Computed values

crystal; symmetry; case; observed; functional; remark; result
zinc-blende SnC; -; -; -; HSE06@PBE; -; computed lowest direct bandgap 1.349 eV
ordered ZnSe₀.₅Te₀.₅ (11-20); R3m; 8.4 Å thick film; bulk ZnSe0.5Te0.5 (alloy, F-43m): band gap 2.3 eV; PBE; -; computed VBM–CBM gap 1.67 eV
ordered Mg₀.₂₅Zn₀.₇₅O; Pm-3m; -; -; MACE-MPA-0+D3(BJ) (machine-learned potential); -; energy relative to the composition-weighted average of ZnO and MgO in their Fm-3m forms -3.842 meV per atom
TiZrSrBaO₆; Pmmm; -; -; PBE; doubtful: it includes the strain energy of another functional's geometry; energy relative to the composition-weighted average of Ba₂ZrTiO₆ and Sr₂ZrTiO₆ in their P4/mmm forms 2.499 meV per atom